hexagonal Tl3Cr2Cl9 (P63/mmc); r²SCAN+U+rVV10; me* in the ab plane 3.0 m₀
tetragonal Tl3Mn2Cl2F5 (I4/mmm); r²SCAN+U+rVV10; me* in the ab plane 0.76 m₀; effective electron mass in the c direction 0.40 m₀